First-principles data

## GaN, magnesium–cadmium defect pair (Mg_Ga–Cd_Ga), charge 0, spin 1, about Cs symmetry, nucleus: N with 3 Ga at 1.95 to 1.96 Å and 1 Cd at 2.21 Å, 3.61 Å from the atom with the most spin
r²SCAN on HSE06 geometries results
remark: in a test radical the isotropic part was over 25% off the all-electron value
isotropic hyperfine parameter A_iso of ¹⁴N: 8.96 MHz
dipolar hyperfine coupling T of ¹⁴N (A∥ = A_iso + 2T): 6.54 MHz

## zinc-blende BN, substitutional iron impurity at the boron site (Fe_B), charge -1, spin 2, about D2d symmetry, nucleus: N with 4 B at 1.54 to 1.57 Å, 3.99 Å from the atom with the most spin, mean of 8 alike
r²SCAN on HSE06 geometries results
remark: in a test radical the isotropic part was over 25% off the all-electron value
isotropic hyperfine parameter A_iso of ¹⁴N: 1.04 MHz
dipolar hyperfine coupling T of ¹⁴N (A∥ = A_iso + 2T): 0.18 MHz

## AlN, zirconium–silicon defect pair (Zr_Al–Si_Al), charge +1, spin 1/2, about C1 symmetry, nucleus: N with 1 Si at 1.73 Å, 2 Al at 1.91 to 1.92 Å and 1 Zr at 2.16 Å, 2.16 Å from the atom with the most spin
PBEsol on HSE06 geometries results
isotropic hyperfine parameter A_iso of ¹⁴N: 3.75 MHz
dipolar hyperfine coupling T of ¹⁴N (A∥ = A_iso + 2T): 1.32 MHz
C_Q(¹⁴N): -0.98 MHz
Voronoi atomic spin population ρ: 0.051 electrons

## Ge, nitrogen–indium defect pair (N_Ge–In_Ge), at the measured lattice, charge -1, spin 1/2, about C3v symmetry, nucleus: N with 3 Ge at 2.05 to 2.06 Å and 1 In at 2.32 Å, part of the defect, 2.05 Å from the atom with the most spin
PBEsol on HSE06 geometries results
remark: the cell is far too small for this state; sensitive to the k-mesh
isotropic hyperfine parameter A_iso of ¹⁴N: 92.5 MHz
dipolar hyperfine coupling T of ¹⁴N (A∥ = A_iso + 2T): 0.33 MHz
C_Q(¹⁴N): -1.54 MHz
Voronoi atomic spin population ρ: 0.046 electrons